nitrogen at the asymmetric (10 6̄ 4̄ 1)/(8 6̄ 2̄ 9̄) grain boundary with 70° misorientation in hexagonal close-packed ruthenium, minimum-energy arrangement found, solute density 7.94 atoms nm⁻² by r2SCAN (remark: not checked against measurements; the solute changed the boundary's structure; a lower structure may exist) -> segregation energy from its most stable site in bulk Ru (negative if bound) (mean per solute atom) -1.83 eV